DFT results

GGA-PBEsol gives the Ti-Ta-Nb-Rh compound TiTaNbRh (P4mm) a Debye temperature (elastic) of 335.1 K.
r²SCAN gives francium scandium silver chloride (Fr2ScAgCl6) (Fm-3m) an atomic volume of 29.2 Å³ per atom.